{"formula": "tetragonal AlCo4Fe3", "sg": "P4/mmm", "case": "Ru_Co defect, 1 out of 16", "xc": "PBEsol", "density of electronic states g(E) within roughly 0.4 eV on either side of the Fermi level [states/eV per atom]": 0.700, "spin polarization near the Fermi level [%]": -41.64, "maximum spin magnetic moment on a single atom [μ_B]": 2.808}
{"formula": "hexagonal InPdU", "sg": "P-62m", "xc": "HSE12", "density of electronic states g(E) within roughly 0.4 eV on either side of the Fermi level [states/eV per atom]": 0.406, "spin polarization near the Fermi level [%]": 8.16, "maximum spin magnetic moment on a single atom [μ_B]": 2.046, "expt.": "ordered moment = 1.5 μB (ZrNiAl type, single crystal, for U, square-up +-++- structure below 8.5 K, neutron diffraction)"}
{"formula": "trigonal Sn2CuAuPd", "sg": "P3m1", "case": "(11-20)-oriented surface, slab thickness = 8.8 Å", "xc": "r2SCAN", "surface energy [J/m²]": 0.73}
{"formula": "tetragonal ZnInNi2", "sg": "I4/mmm", "xc": "PBEsol", "density of electronic states g(E) within roughly 0.4 eV on either side of the Fermi level [states/eV per atom]": 0.549}
{"formula": "trigonal Zr2Hf3Se7Te3", "sg": "P3m1", "case": "I_Se defect (site 6 of 7), 1 out of 21", "xc": "rVV10", "energy of substitution [eV]": 0.29}
{"formula": "RhPt8", "sg": "I4/mmm", "case": "Ag substituting for Pt (next to 11 Pt and 1 Rh), 1 in 24", "xc": "BEEF-vdW", "remark": "doubtful: the average over energy may be far from the value at the Fermi level itself, and can even change the other way", "density of electronic states g(E) within roughly 0.4 eV on either side of the Fermi level [states/eV per atom]": 1.631}
{"formula": "trigonal HgNaCsF6", "sg": "P312", "case": "(11-20)-oriented surface, slab thickness = 8.9 Å", "xc": "LDA", "remark": "doubtful: it includes the strain energy of another functional's geometry", "surface energy [J/m²]": 0.34}
{"formula": "monoclinic Ag2Sr2Ge", "sg": "C2/c", "xc": "PET-OMAD-S (machine-learned potential)", "atomic volume [Å³/atom]": 24.9}
{"formula": "Sn2PbP2Se6", "sg": "P-3", "xc": "HSE06", "remark": "doubtful: it includes the strain energy of another functional's geometry", "ΔH_mix relative to Sn3P2Se6 (P-3) and Pb3P2Se6 (P-3) [meV/atom]": 2.601}
{"formula": "tetragonal Al2Fe3Ti", "sg": "P4/mmm", "case": "(101)-oriented surface, slab thickness = 10.9 Å", "xc": "PBEsol", "remark": "doubtful", "net magnetic moment μ [μB/atom]": 0.30}
{"formula": "orthorhombic Ti3NbO8", "sg": "Pmm2", "case": "neutral V_Ti defect (site 3 of 3), 24-site supercell", "xc": "r2SCAN", "density of electronic states g(E) within roughly 0.4 eV on either side of the Fermi level [states/eV per atom]": 0.353}
{"formula": "RbSnCl3", "sg": "P21/m", "case": "(100) surface, 16.5 Å film", "xc": "HSEsol", "electron affinity (EA) [eV]": 2.38}
{"formula": "tetragonal Zn2Ru2YC", "sg": "P4/mmm", "case": "neutral H_i defect, 24-atom supercell, elemental reference states", "xc": "optB88-vdW", "remark": "doubtful: it includes the strain energy of another functional's geometry", "formation energy E_f [eV]": -0.05}
{"formula": "triclinic Ga2In3P4Sb", "sg": "P1", "case": "neutral Ga_i defect, 40-atom supercell, elemental reference states", "xc": "mBEEF", "remark": "doubtful: it includes the strain energy of another functional's geometry", "formation energy E_f [eV]": 2.73}
{"formula": "orthorhombic CaSr2P4", "sg": "Fdd2", "case": "(010)-oriented surface, slab thickness = 4.3 Å", "xc": "TASK", "electron affinity (EA) [eV]": 0.65}
{"formula": "Mo2C", "sg": "P-31m", "xc": "PBEsol", "density of electronic states g(E) within roughly 0.4 eV on either side of the Fermi level [states/eV per atom]": 0.638}
{"formula": "monoclinic Fe2CoSe4", "sg": "C2/m", "case": "(010)-oriented surface, slab thickness = 8.7 Å", "xc": "PBEsol", "work function [eV]": 4.91}
{"formula": "trigonal Bi2AgPt", "sg": "P-3m1", "xc": "PBEsol", "density of electronic states g(E) within roughly 0.2 eV on either side of the Fermi level [states/eV per atom]": 0.356, "mean magnitude of the group velocity on the Fermi surface [10⁵ m/s]": 7.704}
{"formula": "MnCoAlB2", "sg": "Amm2", "case": "(010) surface, 5.8 Å film", "xc": "r2SCAN", "surface energy [J/m²]": 3.12}
{"formula": "monoclinic FeTi5N6", "sg": "C2/m", "case": "(010)-oriented surface, slab thickness = 8.9 Å", "xc": "PBEsol", "remark": "not the ground state", "density of electronic states g(E) within roughly 0.2 eV on either side of the Fermi level [states/eV per atom]": 0.491, "spin polarization near the Fermi level [%]": 4.55, "maximum spin magnetic moment on a single atom [μ_B]": 2.474}
{"formula": "orthorhombic MnMg3O4", "sg": "Pmmm", "case": "F_O defect (site 1 of 3), 1 out of 16", "xc": "r2SCAN", "energy of substitution [eV]": 2.71}
{"formula": "monoclinic Pb2Ge8Se3STe6", "sg": "Cm", "xc": "HSE06", "remark": "doubtful: it includes the strain energy of another functional's geometry", "ΔH_mix relative to PbGe4S2Te3 (Cm) and PbGe4Se2Te3 (Cm) [meV/atom]": 0.974}
{"formula": "Ga2Sr2BaSi2", "case": "(010)-oriented slab, roughly 12 angstroms thick, using the ordered phase's crystallographic axes, outermost barium atoms replaced by calcium", "xc": "PBEsol", "density of electronic states g(E) within roughly 0.2 eV on either side of the Fermi level [states/eV per atom]": 0.536}
{"formula": "rhombohedral In4ZnCdO8", "sg": "R3m", "case": "neutral V_In defect (4-fold site), 28-site supercell", "xc": "r2SCAN", "net spin magnetization integrated over the cell [μ_B]": 3, "maximum spin magnetic moment on a single atom [μ_B]": 0.647}
{"formula": "rhombohedral Zr5C4", "sg": "R-3m", "xc": "PET-OMAD-S (machine-learned potential)", "elastic constant C44 [GPa]": 30.26, "Voigt-Reuss-Hill Poisson ratio ν_VRH": 0.330}
{"formula": "tetragonal Pd9MnSc2", "sg": "P4/mmm", "case": "Lu_Sc defect, 1 out of 4", "xc": "r²SCAN+rVV10", "energy of substitution [eV]": -0.13}
{"formula": "BaAgBi", "sg": "P-6m2", "case": "(11-20) surface, 12.2 Å film", "xc": "r2SCAN", "density of electronic states g(E) within roughly 0.2 eV on either side of the Fermi level [states/eV per atom]": 0.129}
{"formula": "monoclinic Ni3PtCr", "sg": "C2/m", "xc": "PBEsol", "remark": "without LO-TO splitting", "highest-frequency Γ mode without LO–TO splitting [1/cm]": 277}
{"formula": "tetragonal AuLaO", "sg": "P4/nmm", "case": "(101)-oriented surface, slab thickness = 14.1 Å", "xc": "HSE06", "ionization energy [eV]": 4.22}
{"formula": "TiCu8", "sg": "I4/mmm", "xc": "r²SCAN+D3(BJ)-ATM", "atomic volume [Å³/atom]": 11.9}
{"formula": "Al2TeSe", "sg": "P3m1", "case": "Zn substituting for Al (site 2 of 4), 1 in 16", "xc": "r²SCAN+D3(BJ)", "remark": "doubtful: the moment doesn't fit the electron count, so bands are partly filled on this k-mesh", "calculated max. energy gap near EF [eV]": 0.887, "calculated highest occupied to lowest unoccupied eigenvalue gap [eV]": 0.000}
{"formula": "tetragonal Y2Ge3N4O3", "sg": "P-421m", "case": "(100)-oriented surface, slab thickness = 3.9 Å", "xc": "PBEsol", "surface energy [J/m²]": 1.85}